Calculated properties

## Si28B6P4O75 glass (a borophosphosilicate with Si, B and P in the atomic proportions 14:3:2), reaction B-O + HBr → B-Br + H-O of one molecule with one B-O bond, at one 1.35 Å bond picked for a low product, with the attacked B bonded to 3 O, and the leaving O to 1 B and 1 Si at an angle of 134° to the bond, before the molecule comes
r2SCAN+rVV10 results
remark: the glass is a bond-switching model
Bader charge on B at the site of attack: 2.44 e
atoms-in-molecules (AIM) net charge of the leaving oxygen: -1.61 e